Compound; Symmetry; System; Method; Remark; Result
K2MgCdBi2; P-4m2; -; r2SCAN; -; lowest ω_opt(Γ) (< 0 if imaginary) 41.12 cm⁻¹
Ba₂SrAs₂; No. 164; +1.5% biaxial strain in the (0001) plane; r2SCAN; -; "strain energy 3.000 meV/atom; mean biaxial stress (tension positive) 0.887 GPa"
rutile tin dioxide; No. 136; -; RPA@r2SCAN; -; total energy with respect to the Pnma structure -171.5 meV/atom
Mo₂Si₃C₅; No. 160; -; r2SCAN; -; electronic density of states near the Fermi level (within about 0.2 eV) 0.364 states/eV per atom
TiRuAl₄; No. 65; -; MS1; -; mean atomic volume 18 Å^3/atom
ordered In₀.₅Ga₀.₂₅Al₀.₂₅As₀.₂₅Sb₀.₇₅; No. 8; -; PET-OMAD-S+D3(BJ) (machine-learned potential); -; formation enthalpy -0.1 eV per atom
Ti₂AlCu; No. 123; on the lattice of Ti2AlAg; N12; -; lowest ω_opt(Γ) (< 0 if imaginary) 146.5 cm⁻¹
ZrIrLiAl; No. 216; on the lattice of ZrIrCuAl; PBEsol; -; "electronic density of states near the Fermi level (within about 0.2 eV) 0.929 states/eV per atom; average band velocity magnitude at E_F 2.524 10⁵ m/s"
ZrPdP; No. 189; -; optB86b-vdW; -; electronic density of states near the Fermi level (within about 0.2 eV) 0.675 states/eV per atom
Rb2TlSbO4; Imm2; -; AM05; -; "mean electronic dielectric constant ε_∞ 3.540; static refractive index n(0) averaged over directions 1.881"
K₂LiAlH₆; No. 225; at 3 GPa; LDA; without LO-TO splitting; top zone-centre optical mode 1574 cm⁻¹
Ti2MoCu; Fm-3m; -; PET-OMat-S (machine-learned potential); without LO-TO splitting; top zone-centre optical mode 236 cm⁻¹
CsIrO₂; No. 164; -; HSE06; -; bulk modulus B_0 125 GPa
L12 TiIr₃; -; -; r2SCAN+rVV10; -; "electronic density of states near the Fermi level (within about 0.2 eV) 0.646 states/eV per atom; average band velocity magnitude at E_F 4.893 10⁵ m/s"
K₂ThBr₆; No. 162; -; HSEsol; doubtful: the step to a band edge, which was taken from another method's bands, may not hold here; calculated band-gap energy 5.5 eV
SrMg₂H₆; No. 123; -; N12; without LO-TO splitting; top zone-centre optical mode 1807 cm⁻¹
MoV₂; No. 141; -; HSE06; -; calculated band-gap energy 0.0 eV
Mg3HfTi2N6; C2/m; -; HSE06; without LO-TO splitting; top zone-centre optical mode 717 cm⁻¹
Au₂CuPS₄; No. 82; -; r2SCAN; doubtful; "mean electronic dielectric constant ε_∞ 10.75; static refractive index n(0) averaged over directions 3.279"
Ba₃BeN₂O; No. 123; -; LDA; -; lowest ω_opt(Γ) (< 0 if imaginary) -31.30 cm⁻¹
InSb (indium antimonide); -; +2.4% uniaxial strain along [110]; GAM; -; lowest ω_opt(Γ) (< 0 if imaginary) 148.5 cm⁻¹
MnPd₂PtO₆; No. 65; -; r2SCAN; -; average nearest-neighbor distance around Pd (CN = 4) 2.027 angstrom
ordered Sn₀.₂Ge₀.₈S₀.₄Te₀.₆; No. 8; -; r2SCAN-L; doubtful: it relaxed to a cell whose proportions differ from the given one's by over 8%; conduction-band effective mass 0.29 m0
BaSrBi₂O₂Se₃; No. 8; -; LDA; -; calculated direct gap E_g,dir 1.273 eV
LaInTe2; R3m; -1% uniaxial strain along [11-20]; LDA; -; mean atomic volume 35 Å^3/atom
KSnSb; No. 156; -; r2SCAN; -; calculated direct gap E_g,dir 0.533 eV
Na₂ThSb₂; No. 164; -; PBEsol; -; mean atomic volume 31 Å^3/atom
Mo₃Ta₂NbC₆; No. 164; -; PET-OMAD-S (machine-learned potential); -; "elastic constant C44 193.1 GPa; polycrystalline Poisson's ratio ν (Hill average) 0.296; longitudinal acoustic velocity (polycrystalline average) 6.951 km/s; S-wave velocity of the polycrystalline material 3.742 km/s; Debye temperature from elastic wave velocities 566.8 K"
Pb4SnS3Se2; I4mm; -; r2SCAN; doubtful: the gap is so narrow that the bands may be inverted; conduction-band effective mass 0.23 m0
Cr₂CoAl₃; No. 123; -; r2SCAN; not the ground state; net magnetic moment μ 1.1 μB per atom
SnPtS₂Se₂; No. 8; -; vdW-DF-cx; doubtful: it includes the strain energy of another functional's geometry; formation enthalpy -0.5 eV per atom
SrMoS₄; No. 88; -; LDA+U; -; mean atomic volume 24 Å^3/atom